First-principles data

When tetragonal HfZr2P (100) (P4_2/n, No. 86) is calculated with r²SCAN, the surface energy per unit area is 2.0 J/m². When orthorhombic Cs12Ag5BiCuV5Te20Se4 (011) (F222, No. 22) is calculated with r2SCAN+rVV10, the surface energy per unit area is 0.2 J/m². When the (103) surface of BaPbS4 (I4) is calculated with r²SCAN, the surface energy per unit area is 0.5 J/m². When cubic La3Lu2Al3O12 (100) (Ia-3d, No. 230) is calculated with r²SCAN, the surface energy per unit area is 1.5 J/m². We ran r²SCAN on tetragonal Ge2Si (100) (I4/mmm, No. 139) and found that its surface energy per unit area is 0.9 J/m². We ran r²SCAN on cubic Pb2RhTaO6 (100) (Fm-3m, No. 225) and found that its surface energy per unit area is 1.1 J/m². When orthorhombic SrCu2O3 (021) (Cmmm, No. 65) is calculated with r2SCAN+U, the surface energy per unit area is 1.0 J/m². We ran r2SCAN+rVV10 on the (130) surface of BaPtSe2 (Cmcm) and found that its surface energy per unit area is 0.6 J/m². When the (01-13) surface of SrPbIn2Ge8N14 (P3) is calculated with r²SCAN (remark: may be polar), the surface energy per unit area is 1.7 J/m². We ran r2SCAN+rVV10 on the (100) surface of HfGe11S24 (P2) and found that its surface energy per unit area is 0.6 J/m². When monoclinic LaAcCoAlO6 (012) (P2_1/m, No. 11) (NM calculation) is calculated with r²SCAN, the surface energy per unit area is 1.7 J/m². When tetragonal Na5WSbSe8 (210) (P-4, No. 81) is calculated with r2SCAN+rVV10, the surface energy per unit area is 0.6 J/m². We ran r2SCAN+rVV10 on tetragonal Ni2Mn2Th5N9 (105) (I4/mmm, No. 139) and found that its surface energy per unit area is 1.7 J/m². When tetragonal Ni2B (211) (I4/mcm, No. 140) (NM calculation) is calculated with r²SCAN, the surface energy per unit area is 2.4 J/m². When monoclinic FePd6 (20-3) (C2/m, No. 12) is calculated with r²SCAN, the surface energy per unit area is 1.8 J/m². We ran r²SCAN on cubic Pd2In3Sn (221) (Pn-3m, No. 224) and found that its surface energy per unit area is 0.9 J/m². We ran r²SCAN on monoclinic RhPd6Ag7Zn6 (001) (Cm, No. 8) and found that its surface energy per unit area is 1.0 J/m². When the (104) surface of NdCu2Si2 (I4/mmm) is calculated with r²SCAN, the surface energy per unit area is 1.5 J/m². When tetragonal Hf4MoGe3 (101) (I4/mcm, No. 140) is calculated with r²SCAN, the surface energy per unit area is 1.9 J/m². We ran r²SCAN on 2H-ZnS (21-30) and found that its surface energy per unit area is 0.5 J/m². We ran r²SCAN on monoclinic Li4Sc3Zr7Co8Cu3Sn6Sb4 (100) (Cm, No. 8) (NM calculation) (remark: may be polar) and found that its surface energy per unit area is 1.5 J/m². When the (10-14) surface of SrSn2Bi (R-3m) is calculated with r²SCAN, the surface energy per unit area is 0.4 J/m². We ran r²SCAN on the (0001) surface plane of akimotoite (MgSiO3) and found that its surface energy per unit area is 1.2 J/m². When the (101) surface of SrCaSiO4 (P21/c) is calculated with r2SCAN+rVV10, the surface energy per unit area is 1.1 J/m².